DFT (PBEsol) gives Y_Ca (next to 10 Ag and 8 Zn) in Ag5Ca2Zn5 (Pmmm) (site fraction 1/4) a substitutional energy of -0.11 eV.

rev-vdW-DF2 gives Cd_Cr in A15 trichromium silicide (site fraction 1/24) (remark: doubtful: it includes the strain energy of another functional's geometry) a substitutional energy of 4.04 eV.

r2SCAN+D3(BJ)+SOC gives Sr_Rb in F2Rb (I4/mmm) (site fraction 1/8) a substitutional energy of -6.37 eV.

DFT (PBEsol) predicts that Sn_Bi in Al2BaBi2O7 (R32) (site fraction 1/8) has a substitutional energy of 0.36 eV.